Calculated properties

interstitial Co in amorphous Si₄O₅N₂, q = +3, average of the lowest-energy sites of the cells; r2SCAN (remark: a learned potential made the glass; charge or spin leaves the guest in some cells); Bader charge of Co: 1.23 e; net spin moment: 3 μB